DFT results

crystal, space group, case, theory, remark, E_form [eV]
Ir3Al, Pm-3m, "V_Al⁰ defect, in the iridium-rich limit, using a cell of 32 atoms", DFT-LDA, doubtful: it includes the strain energy of another functional's geometry, 2.75
ordered InP0.6As0.2Sb0.2, Cm, "In_i⁰ defect, 30-atom cell, μi = μi(pure element)", PET-OMat-S+D3(BJ) (machine-learned potential), -, 1.93
NaBiAsBr, R3m, "V_As⁰ defect, 28-atom cell, μi = μi(pure element)", SevenNet-0 (machine-learned potential), doubtful: it includes the strain energy of another functional's geometry, 0.75
barium disilicide, P6/mmm, "Si_i⁰ defect, in the barium-rich limit, using a cell of 36 atoms", PET-OMat-S (machine-learned potential), -, 4.19
Ag4In2SnSb, Pmm2, "Sb_Sn⁰ defect, 32-atom cell, μi = μi(pure element)", MACE-MPA-0 (machine-learned potential), -, 0.13
ordered Sn0.1Si0.4Ge0.5, R3m, "V_Si⁰ defect (site 1 of 4), 30-atom cell, μi = μi(pure element)", PET-OMat-S (machine-learned potential), -, 2.48
calcium diazenide, I4/mmm, "V_N⁰ defect, in the nitrogen-rich limit, using a cell of 24 atoms", DFT (PBE), -, 0.09
PbSiGe2, P3m1, "neutral Pb vacancy (next to 3 Ge and 1 Si), 32-atom cell, from the pure elements", PET-MAD-S 1.6 (machine-learned potential), -, 1.47
GaAl5P6, P3m1, "V_Al⁰ defect (site 3 of 5), 36-atom cell, μi = μi(pure element)", r2SCAN meta-GGA, doubtful: it includes the strain energy of another functional's geometry, 5.62
ZrW2, Fd-3m, "neutral Zr vacancy, 24-atom cell, W-rich", revPBE, doubtful: it includes the strain energy of another functional's geometry, 5.71
W3GeSi5, Fmm2, "V_W⁰ defect (next to 1 Ge and 9 Si), 27-atom cell, μi = μi(pure element)", DFT-LDA, doubtful: it includes the strain energy of another functional's geometry, 3.32
ordered Ti0.5Hf0.5WSi2, Pmm2, "Ti_W⁰ defect (site 1 of 2), 32-atom cell, μi = μi(pure element)", DFT-LDA, -, -0.87
B2 MgAu, Pm-3m, "neutral Mg-on-Au antisite, 32-atom cell, Mg-rich", SevenNet-l3i5 (machine-learned potential), -, -0.34
TaMoS2Se2, R3m, "V_Se⁰ defect (next to 3 Ta), 24-atom cell, μi = μi(pure element)", SevenNet-l3i5 (machine-learned potential), doubtful: it includes the strain energy of another functional's geometry, 1.93
C15 Laves phase TaV2, -, "N_i⁰ defect, in the tantalum-rich limit, using a cell of 24 atoms", BLYP, doubtful: it includes the strain energy of another functional's geometry, -1.59
zinc blende ZnS, F-43m, "neutral Zn vacancy, 32-atom cell, S-rich", PET-OMat-S (machine-learned potential), -, 2.55